Calculated properties

CaO6V2 [#12], at 6 GPa
functional: DFT (LDA)
average volume per atom: 11 Å³/atom

GaVGe2 [R3m]
functional: revPBE
calculated electronic band gap: 0.0 eV

SnSe, sheet
functional: RPBE
remark: without LO-TO splitting
highest phonon wavenumber at q = 0 (without LO–TO splitting): 193 cm-1

Si2GeSn [Pmm2], -2.4% biaxial strain in the (001) plane
functional: SevenNet-l3i5 (machine-learned potential)
average volume per atom: 24 Å³/atom

AuMnSn [#216]
functional: PET-OMat-S (machine-learned potential)
min. optical phonon freq. at Γ (imag. as negative): 139.8 cm-1

Ga2GeTe4 [#166]
functional: rVV10
average volume per atom: 29 Å³/atom

IrCu3Al8 [C222], -3% biaxial strain in the (010) plane
functional: PET-OMAD-S (machine-learned potential)
strain-induced change in total energy: 15.06 meV atom⁻¹
mean in-plane normal stress in the tension-positive convention: -5.978 GPa

Ge5SiSn4 [#44]
functional: rSCAN
mean density of states in a window of roughly ±0.2 eV centred on EF: 0.052 states/eV per atom